First-principles data

crystal, system, functional, remark, result
the reaction HCHO* → HCO* + H* on Mo(110) precovered with 4.5 N(CH3)2 per nm², 1.12 nm² cell, r²SCAN+rVV10//rev-vdW-DF2, "not checked against measurements; the layer rearranges into a higher form than its reference, and a lower one may exist", "energy change of the surface reaction, each species adsorbed on its own -0.68 eV"
OH-functionalized amorphous SiO2 (4.1 groups/nm²), "reaction O-H* + O-Sn(OH)3* → (O)2Sn(OH)2* + H2O (condensation; following O-H* + SnCl4 → O-SnCl3* + HCl and then O-SnCl3* + H2O → O-SnCl2(OH)* + HCl and then O-SnCl2(OH)* + H2O → O-SnCl(OH)2* + HCl and then O-SnCl(OH)2* + H2O → O-Sn(OH)3* + HCl; the grafted Sn is bonded to one O and one OH of the surface), 1.45 nm² supercell", HSE06-D3(BJ)//r²SCAN+rVV10, not checked against measurements; one patch of a glass that a learned potential made, reaction energy to the separated products 0.42 eV; ΔE to the adsorbed products (before desorption) -0.36 eV; desorption energy of the gas-phase product 0.79 eV
dissociation of adsorbed CH2CH2N(CH2)CH2 into CH2CHN(CH2)CH2* and H* on Al-terminated Ni2Al3(10-11), -, r²SCAN+rVV10//rev-vdW-DF2, not checked against measurements, "energy change of the surface reaction, each species adsorbed on its own 0.07 eV"
the reaction CHC* → CH* + C* on Ir(100), -, r²SCAN+rVV10//rev-vdW-DF2, not checked against measurements, "energy change of the surface reaction, each species adsorbed on its own -0.71 eV"
HCHO* → HCO* + H* on Rh(111) precovered with 3.0 CH2CHCH2/nm², surface cell area 1.01 nm², RPBE//rev-vdW-DF2, not checked against measurements, "energy change of the surface reaction, each species adsorbed on its own -0.51 eV"
H/Ge(111) at a coverage of one H on every top-layer Ge atom, "etch step (*Ge)3GeH + F(g) → (*Ge)3Ge• + HF(g) (F• taking H), 1.25 nm² surface cell", rev-vdW-DF2//r²SCAN+rVV10, not checked against measurements, ΣE(isolated products) − ΣE(isolated reactants) -3.12 eV
the reaction Rh(Cp)* → Rh(cyclo[CCHCHCHCH])* + H* on Al/Rh-terminated RhAl(110) precovered with 2.0 Al(CH3) per nm², 1.01 nm² cell, RPBE//rev-vdW-DF2, this method puts whole depositions too far uphill; an adsorbed state may be short-lived, "energy change of the surface reaction, each species adsorbed on its own 0.76 eV"
reaction Al(CH3CH(CH2)CH3)2(EtCp)* → Al(CH3CH(CH2)CH3)2* + (EtCp)* on Al/Ru-terminated RuAl(110), -, optB88-vdW//rev-vdW-DF2, "this method puts whole depositions too far uphill; an adsorbate's ring lies on the surface, and has nearly left its metal", "energy change of the surface reaction, each species adsorbed on its own -0.30 eV"
SiF2CH3* → CH3* + SiF2* on the Si-terminated HfSi(210) surface (b < c < a), -, r²SCAN+rVV10//rev-vdW-DF2, not checked against measurements, "energy change of the surface reaction, each species adsorbed on its own 0.81 eV"
reaction iPr-amd* → CH3CH(CH3)NC(CH3)NC(CH3)CH3* + H* on Al/Cu-terminated θ-CuAl2(101), "iPr-amd: N,N'-diisopropylacetamidinate", rev-vdW-DF2, not checked against measurements, "energy change of the surface reaction, each species adsorbed on its own 0.27 eV"
"otherwise clean Si(001)-2×1, with its top layer of Ge", "reaction Si2H5* → SiH2* + SiH3* (decomposition of an adsorbed fragment; the group's SiH3 moves to a surface Ge atom that is three or more bonds from its site, and its Si atom bonds to a surface Ge atom that is two bonds from its site) at the two atoms of one dimer (Ge-Si2H5 and Ge-H), 2.36 nm² cell", HSE06-D3(BJ)//r²SCAN+rVV10, not checked against measurements; the reference surface relaxed to a lower form, reaction energy for forming the product at the most favorable site found -0.40 eV
the reaction CH3CH(CH3)NCHCNCH(CH3)CH3* → CH3CH(CH3)NCHCNC(CH3)CH3* + H* on Co/Si-terminated CoSi2(110), -, r²SCAN+rVV10//rev-vdW-DF2, not checked against measurements, "energy change of the surface reaction, each species adsorbed on its own 0.28 eV"
bare (110) facet of IrO2, "etch step *OH + *OH → *O + H2O(g) (H2O forming from OH and a neighbouring OH; once the site has reacted with 2 HBr), 1.20 nm² surface cell", RPBE//r²SCAN+rVV10, not checked against measurements; its electronic state is in doubt; other bonds change too; the initial surface may have a lower form, ΔEr to the separated products at the best site found 1.79 eV
amorphous SiOCN containing 11 atomic percent hydrogen (modeled as Si40O40N18C10H14), "reaction Si-O + H2S → Si-SH + H-O of one molecule with one Si-O bond, attack at the Si of one SiO3N1 unit, 1.62 Å bond taken as typical, leaving O shared by 2 Si with a bridging angle of 120°", rev-vdW-DF2 on r²SCAN+rVV10 geometries, the same calculation in r2SCAN+rVV10 missed its lab check on reaction energies; the glass is a bond-switching model; the attacked bond doesn't fully break, "ΔrE relative to the infinitely separated molecule and glass, negative if exoergic 1.83 eV"
dissociation of adsorbed Ir(CO) into adsorbed Ir and adsorbed CO on Si-terminated IrSi(011) (axes b < a < c) precovered with 15.3 Si atoms/nm², surface cell area 1.57 nm², RPBE//rev-vdW-DF2, this method puts whole depositions too far uphill; the surface itself rearranges; the layer rearranges into a lower form than its reference; an adsorbed state may be short-lived; the layer is metastable, "energy change of the surface reaction, each species adsorbed on its own 0.82 eV"
α-AlF3(01-12) at its fivefold site, "ligand transfer F* + SiCl4 → Cl* + SiFCl3, which hands Cl to a top Al atom (originally bonded to 5 F), 1.92 nm² cell", rev-vdW-DF2//r²SCAN+rVV10, not checked against measurements; the ligand ends on another atom, ΔEr from the lowest-energy bound state found to the separated products 0.94 eV
the reaction Al(CH3)3Cl* → Al(CH3)2Cl* + CH3* on Al-terminated D023-ZrAl3(110), -, optB88-vdW//rev-vdW-DF2, this method puts whole depositions too far uphill, "energy change of the surface reaction, each species adsorbed on its own -0.58 eV"
otherwise clean InAs(110) surface, "reaction Ga(C2H5)2* → GaC2H5* + H* + C2H4(g) (β-hydride elimination; the group's β H atom goes to a surface In atom that is bonded to its site) at two bonded surface atoms (In-H and As-Ga(C2H5)2), 1.57 nm² surface cell", rev-vdW-DF2//r²SCAN+rVV10, not checked against measurements, "reaction energy to the separated products 1.42 eV; ΔE(ads. products), pre-desorption reaction energy 0.97 eV; desorption energy of the gaseous product 0.45 eV"
N transfer from adsorbed CH2N to the Ni/Si-terminated NiSi(010) surface (unit cell with b < a < c) to give CH2* and N*, -, r²SCAN+rVV10//rev-vdW-DF2, not checked against measurements, "energy change of the surface reaction, each species adsorbed on its own -1.03 eV"
"organosilicate glass (SiCOH) in porous form (methyl:Si = 2:3, cell formula Si27C18O45H54)", "reaction Si-O + H2S → Si-SH + H-O of one molecule with one Si-O bond, attack at the Si of one SiO3C1 unit, 1.62 Å bond taken as typical, leaving O shared by 2 Si with a bridging angle of 141°", PBE0-D3(BJ) on r²SCAN+rVV10 geometries, the same calculation in r2SCAN+rVV10 missed its lab check on reaction energies; the glass is a bond-switching model, "ΔrE relative to the infinitely separated molecule and glass, negative if exoergic 0.67 eV"
clean bixbyite In2O3(111) surface, "etch step *InBr + HBr(g) → *InBr-Br + H (on 1 O), where Br is shared with In (HBr splitting its H-Br bond; once the site has reacted with 1 HBr), 1.78 nm² surface cell", RPBE//r²SCAN+rVV10, not checked against measurements; other bonds change too; the product isn't quite the equation's, reaction energy ΔEr (product relative to isolated reactants) -1.38 eV
hydroxylated wurtzite ZnO(0001) with 5.6 bridging OH/nm², "reaction O-ZnEt* + H2O2 → O-Zn(OEt)* + H2O (oxidant's insertion; following O-H* + ZnEt2 → O-ZnEt* + C2H6; the grafted Zn is bonded to one O and one OH of the surface), 1.08 nm² surface cell", RPBE//r²SCAN+rVV10, not checked against measurements; other bonds change too; the polar slab has an unscreened field, "energy change on going from the separated reactants to the separated products -3.27 eV; energy of reaction from isolated reactants to adsorbed products, before any product desorbs -3.96 eV; desorption energy of the gaseous product 0.69 eV"
Si(100) 2×1 with both atoms of every dimer bearing one Cl, "etch step (*Si)SiCl3 + *Si-Cl → *Si-*Si + SiCl4(g), where the two that stay were already bonded before the step (SiCl4 leaving, with a neighbour's Cl; once the site has reacted with 2 Cl2; Ge in place of one of the site's Si neighbours), 1.18 nm² surface cell", rev-vdW-DF2//r²SCAN+rVV10, not checked against measurements; includes the strain of a crowded layer; the atom is taken from another neighbour than the equation's, ΔEr to the separated products at the best site found -1.46 eV
surface reaction CH3CH(CH3)O_ads → CH3C(CH3)O_ads + H_ads on single-crystal Pt(111), -, r²SCAN+rVV10//rev-vdW-DF2, not checked against measurements, "energy change of the surface reaction, each species adsorbed on its own -0.42 eV"
the reaction TiCp2* → Ti(Cp)* + (Cp)* on Si/Ti-terminated Ti5Si3(0001), -, RPBE//rev-vdW-DF2, this method puts whole depositions too far uphill; the program warned about an electronic state, "energy change of the surface reaction, each species adsorbed on its own -0.88 eV"
reaction Sc(cyclo[C(CH2)CHCHCHCH])(MeCp)2* → Sc(MeCp)2* + cyclo[C(CH2)CHCHCHCH]* on Sc/Si-terminated ScSi(010) (axes c < a < b), -, rev-vdW-DF2, "this method puts whole depositions too far uphill; an adsorbate's ring lies on the surface, and has nearly left its metal", "energy change of the surface reaction, each species adsorbed on its own -0.33 eV"
"bare silicon (001) wafer surface, 2×1 reconstructed", "reaction In (adatom) + Si (top layer) → In (top layer) + Si (adatom) (an adatom's exchange into the top layer), 2.36 nm² surface cell", HSE06-D3(BJ)//r²SCAN+rVV10, not checked against measurements; its electronic state is in doubt, reaction energy 0.83 eV
"NiCl_ads → Ni_ads + Cl_ads on NiAl(100), Al-terminated", -, optB88-vdW//rev-vdW-DF2, this method puts whole depositions too far uphill, "energy change of the surface reaction, each species adsorbed on its own -0.06 eV"
Ta(110) with a terrace Cl density of 4.9 per nm², "etch step *TaO + *Cl → TaOCl(g) (the Ta is an adatom, and takes Cl from the terrace), 1.23 nm² surface cell", RPBE//r²SCAN+rVV10, not checked against measurements; its electronic state is in doubt; other bonds change too, reaction energy with the adsorbed products as the final state -0.28 eV
reaction Al(N(CH3)2)2(dmap)* → Al(N(CH3)2)2* + dmap* on Al/Cu-terminated η2-CuAl(001) (axes b < c < a), dmap: 1-dimethylamino-2-propoxide, r²SCAN+rVV10//rev-vdW-DF2, this method puts whole depositions too far uphill, "energy change of the surface reaction, each species adsorbed on its own 0.31 eV"
hydrogenated amorphous silicon carbide (SiC:H) with 42% H (modelled as Si40C44H60), "reaction Si-Si + HBr → Si-Br + H-Si of one molecule with one Si-Si bond, lowest found in a search over such bonds", r²SCAN+rVV10, this method missed its lab check on reaction energies; the glass is a bond-switching model, "ΔrE relative to the infinitely separated molecule and glass, negative if exoergic -0.41 eV"
SiBr3N(CH3)2* → SiBr2N(CH3)2* + Br* on the Mo/Si-terminated (110) surface of tetragonal MoSi2, -, RPBE//rev-vdW-DF2, not checked against measurements; an adsorbate has partly split, "energy change of the surface reaction, each species adsorbed on its own -0.38 eV"